First-principles data

crystal & case & method & remark & result \\
\hline
Ga-Zn-O in the amorphous phase (Ga:Zn at. ratio 2:1) & Zn atom (bonded to 4 O at 1.90 to 2.07 Å), quenched structure 2, no defects & HSE06 on r2SCAN geometries & such values missed their lab check; a learned potential made the glass & ⁶⁷Zn quadrupolar coupling constant C_Q -18.0 MHz \\
amorphous In-Ga-Zn-O (In:Ga:Zn = 2:1:3) & Zn atom (bonded to 4 O; 3.79 Å from the defect) at interstitial H (charge -1; as H on metal; nearest metals Ga at 1.7 Å, Zn at 2.0 Å, Zn at 2.4 Å, Zn at 2.8 Å and Zn at 3.2 Å) & DFT-r2SCAN & such values missed their lab check; a learned potential made the glass; usually not the lowest form at this charge & ⁶⁷Zn quadrupolar coupling constant C_Q 29.2 MHz; quadrupolar asymmetry parameter η_Q 0.76 \\
amorphous In-Ga-Zn-O (In:Ga:Zn = 1:1:2) & Zn atom (bonded to 4 O; 3.98 Å from the defect) at an O vacancy holding one H (charge +1; as H on metal; the missing O was bonded to 1 In, 1 Ga and 2 Zn; nearest metals Zn at 2.0 Å, Zn at 2.0 Å, In at 2.2 Å, Ga at 2.5 Å and Zn at 3.4 Å) & LAK on r2SCAN geometries & such values missed their lab check; a learned potential made the glass & ⁶⁷Zn quadrupolar coupling constant C_Q 24.6 MHz \\
amorphous InGaZnO4 of low density (5.24 g/cm³) & Zn atom (bonded to 4 O at 1.88 to 2.10 Å), defect-free, quenched sample 8 & LAK on r2SCAN geometries & such values missed their lab check; a learned potential made the glass & ⁶⁷Zn quadrupolar coupling constant C_Q 27.2 MHz \\
amorphous In-Ga-Zn oxide (In:Ga:Zn = 1:1:4) & Zn atom (bonded to 4 O; 3.77 Å from the defect) at an O vacancy holding two H (charge 0; as two H on metals; the missing O was bonded to 2 Ga and 1 Zn; nearest metals Zn at 1.9 Å, Ga at 1.9 Å, Ga at 2.1 Å, Ga at 3.0 Å and Ga at 3.1 Å) & HSE06 on r2SCAN geometries & such values missed their lab check; a learned potential made the glass; includes a lasting rearrangement of the glass & ⁶⁷Zn quadrupolar coupling constant C_Q 26.7 MHz \\
amorphous In-Ga-Zn-O (In:Ga:Zn = 2:1:2) & Zn atom (bonded to 4 O; 3.46 Å from the defect) at interstitial H (charge -1; as H on metal; nearest metals In at 1.9 Å, In at 2.0 Å, Zn at 3.1 Å, Zn at 3.2 Å and In at 3.3 Å) & HSE06 on r2SCAN geometries & such values missed their lab check; a learned potential made the glass; the structure isn't a minimum in HSE06; usually not the lowest form at this charge & ⁶⁷Zn quadrupolar coupling constant C_Q -25.3 MHz \\
amorphous In-Ga-Zn-O (In:Ga:Zn = 2:1:1) & Zn atom (bonded to 4 O at 1.93 to 2.02 Å), quenched structure 2, no defects & DFT-r2SCAN & such values missed their lab check; a learned potential made the glass & ⁶⁷Zn quadrupolar coupling constant C_Q -17.0 MHz; quadrupolar asymmetry parameter η_Q 0.31 \\
amorphous In-Ga-Zn oxide (In:Ga:Zn = 1:3:6) & Zn atom (neighbours O at 1.94, 1.97 and 2.04 Å; H at 1.69 Å; nearest metal Zn at 2.92 Å; 1.69 Å from the defect) at interstitial H (charge -1; as H on metal; nearest metals Zn at 1.7 Å, Zn at 1.7 Å, Ga at 2.6 Å, Zn at 2.7 Å and Ga at 3.0 Å) & DFT-r2SCAN & such values missed their lab check; a learned potential made the glass; usually not the lowest form at this charge & ⁶⁷Zn quadrupolar coupling constant C_Q -18.1 MHz; quadrupolar asymmetry parameter η_Q 0.41 \\
amorphous In-Zn oxide (In:Zn = 1:2) & Zn atom (neighbours O at 1.85, 1.88 and 1.95 Å; nearest metal Zn at 2.90 Å; 2.43 Å from the defect) at an O vacancy (charge +2; the missing O was bonded to 2 In and 2 Zn; nearest metals In at 2.2 Å, Zn at 2.3 Å, Zn at 2.4 Å, In at 2.6 Å and Zn at 3.4 Å) & LAK on r2SCAN geometries & such values missed their lab check; a learned potential made the glass; includes a lasting rearrangement of the glass & ⁶⁷Zn quadrupolar coupling constant C_Q 54.4 MHz; quadrupolar asymmetry parameter η_Q 0.43 \\
In-Zn-O in the amorphous phase (In:Zn at. ratio 1:1) & Zn atom (bonded to 5 O at 1.96 to 2.25 Å), quenched structure 3, no defects & DFT-r2SCAN & such values missed their lab check; a learned potential made the glass & ⁶⁷Zn quadrupolar coupling constant C_Q -17.1 MHz; quadrupolar asymmetry parameter η_Q 0.68 \\
Ga-Zn-O in the amorphous phase (Ga:Zn at. ratio 1:2) & Zn atom (bonded to 4 O; 2.70 Å from the defect) at an O vacancy holding two H (charge +2; as one H on metal and a hydroxyl; the missing O was bonded to 2 Ga and 1 Zn; nearest metals Ga at 1.8 Å, Ga at 1.9 Å, Zn at 2.3 Å, Zn at 2.7 Å and Zn at 3.6 Å) & DFT-r2SCAN & such values missed their lab check; a learned potential made the glass & ⁶⁷Zn quadrupolar coupling constant C_Q 22.3 MHz; quadrupolar asymmetry parameter η_Q 0.15 \\
In-Zn-O in the amorphous phase (In:Zn at. ratio 1:3) & Zn atom (bonded to 4 O; 2.22 Å from the defect) at interstitial H (charge -1; as a hydroxyl; nearest metals Zn at 2.2 Å, In at 2.4 Å, Zn at 2.5 Å, In at 2.6 Å and Zn at 2.6 Å) & LAK on r2SCAN geometries & such values missed their lab check; a learned potential made the glass; it may ionize in a larger cell; metals trap two of the electrons, and in HSE06 such forms are almost never as stable as charge +1; includes a lasting rearrangement of the glass & ⁶⁷Zn quadrupolar coupling constant C_Q -14.5 MHz \\